DFT results

According to HSE06, HfZr2N4 (Cmcm, #63) has a calculated E_gap of 0.7 eV.

At the r2SCAN+rVV10, for one domain at 0 K level, NaErTi2O6 (Pmn21, #31) shows an unsigned longitudinal piezoelectric modulus d in the c direction of 5.3 pC/N.

According to PBEsol, Al3Se4 (P-43m) has a theoretical density of 3.94 g/cm3, a signed distance to the hull of all other phases (positive above) of 169 meV per atom and a DOS at EF of 0.45 per eV per atom.

According to r2SCAN+rVV10, harmonic, CsBi3Se5 (Pnma, #62) has a lowest wavenumber of the cell-doubling phonons calculated with r2SCAN (negative if imaginary) of 9 cm^-1, a highest optical phonon frequency at the Gamma point calculated with r2SCAN without LO/TO splitting of 184 cm^-1, a lowest zone-center optical phonon frequency from r2SCAN (imaginary modes shown as negative) of 13 cm^-1, a mode-averaged phonon frequency ω_avg from the r2SCAN meta-GGA of 96 cm^-1, a zero-point vibrational energy (ZPVE) from the r2SCAN meta-GGA of 17.9 meV per atom and an upper-to-lower edge frequency ratio of the lowest phonon band gap from dispersion-corrected r2SCAN (1 if no gap) of 1.